First-principles data

Task: estimate the r²SCAN result for Mn3VS8 (P63mc).
Answer: formation energy from the elements -0.8 eV atom⁻¹

Task: estimate the r²SCAN result for VFe5Rh6 intermetallic (#10).
Answer: shortest Fe–Rh distance 2.57 Å and shortest V–Rh distance 2.61 Å

Task: estimate the r²SCAN+rVV10 result for cesium silver lanthanum bromide (CsAgLaBr5) (#15).
Answer: V_zz(La) 4.33 ×10²¹ V/m², η of the EFG at La 0.90, La quadrupolar coupling constant C_Q (absolute value) 21.6 MHz and highest nuclear quadrupole resonance frequency of lanthanum 4.22 MHz

Q: What does r²SCAN+U give for CrZrTiO6 (P42nm)?
A: The effective DOS N_v (T = 300 K) is 7.6e+19 cm^-3, the splitting between the top valence band and the next same-spin band is 0.00 eV and the energy distance to the opposite-spin VBM is 0.16 eV.

Task: estimate the HSE06 result for Fr1 O8 P2 U1 (#164).
Answer: maximum absolute site-projected moment within U spheres 0.88 μ_B

Q: What does r²SCAN+rVV10 give for rubidium sodium silver bromide (RbNa2AgBr4) (#63)?
A: The ΔE(VB1–VB2) is 0.00 eV.

Task: estimate the r²SCAN+rVV10 result for sodium yttrium zirconium selenide (Na2Y2ZrSe6) (#12).
Answer: ⟨V_Bader⟩(Na) 9.5 Å^3, ⟨V_Bader⟩(Y) 14.9 Å^3, ⟨V_Bader⟩(Zr) 13.5 Å^3 and ⟨V_Bader⟩(Se) 37.5 Å^3

Task: estimate the r²SCAN+rVV10 result for Nb1 Se1 Te1 (#156).
Answer: Nb 4d electron count per atom (filled states) 4.2, barycentre of the filled part of the Nb 4d band referenced to the Fermi energy -2.96 eV, Te 5s electron count per atom (filled states) 1.8, barycentre of the filled part of the Te 5s band referenced to the Fermi energy -11.57 eV, Te 5p electron count per atom (filled states) 4.1 and barycentre of the filled part of the Te 5p band referenced to the Fermi energy -3.25 eV